Simulation summary

Within r2SCAN meta-GGA, intermetallic TmAg2In (Fm-3m) is found to have a Tm 5d partial density of states at the Fermi level per eV per Tm atom of 0.71, an Ag 4d partial density of states at the Fermi level per eV per Ag atom of 0.046, an In 5s partial density of states at the Fermi level per eV per In atom of 0.021 and an In 5p partial density of states at the Fermi level per eV per In atom of 0.31.
Within r2SCAN meta-GGA, Pu4Sb2AsN2 (C2/m) is found to have a per-atom electron population of the occupied Pu(6d) states of 2.0, a centroid of the occupied Pu 6d PDOS (E_F = 0) of -3.30 eV, a per-atom electron population of the occupied Pu(5f) states of 5.2, a centroid of the occupied Pu 5f PDOS (E_F = 0) of -1.14 eV, a per-atom electron population of the occupied Sb(5s) states of 1.4 and a centroid of the occupied Sb 5s PDOS (E_F = 0) of -8.70 eV.